Crystal	Case	Theory	Remark	Result
N on O's site in amorphous In-Ga-Zn oxide (In:Ga:Zn = 2:2:1)	at an O site originally bonded to Ga at 1.86 Å, Ga at 1.92 Å, In at 2.17 Å	HISS	a learned potential made the glass; not checked against measurements, and a related check on crystals missed; one site in one model	transition level below conduction band (+1/-1) 1.54 eV; transition level above valence band (+1/-1) 1.90 eV
H replacing O in the Mo(110) / a-Al2O3 / Mo(110) stack with 6.2 O atoms per nm² in excess	in the a-Al2O3 dielectric, 9.1 Å from the terminating plane of the electrode at interface 1, first shell of 3 Al, density per area 8.9×10¹³ cm⁻²	HSE06	one site in one model; includes a wider rearrangement of the stack; a lone defect's would differ; not checked against measurements	formation energy at the electrode's Fermi level (against H2 molecules and O2 molecules) 5.93 eV